Simulation summary

According to v2-sregTM, an Al2Au2Sr(100) slab (space group No. 139) (8.6 Å slab) has a mean density of states in a window of roughly ±0.2 eV centred on E_F of 0.622 states/eV per atom.

At the r2SCAN meta-GGA level, AlAsB2P2 (space group No. 119) shows an enthalpy of formation of -0.26 eV/atom.